{"formula": "Ga3AlAs4", "sg": "Cm", "xc": "DFT-LDA", "mean bond length between the As site and its 4 nearest neighbours [Å]": 2.434}
{"formula": "InGa2Al3As6", "sg": "Pm", "xc": "r2SCAN meta-GGA", "mean bond length between the As site and its 4 nearest neighbours [Å]": 2.489}
{"formula": "Ga4Al3N4As3", "sg": "Cm", "xc": "GGA-PBEsol", "mean bond length between the As site and its 4 nearest neighbours [Å]": 2.392}
{"formula": "BeMnAsCl", "sg": "Cm", "xc": "rev-vdW-DF2", "mean bond length between the As site and its 4 nearest neighbours [Å]": 2.353}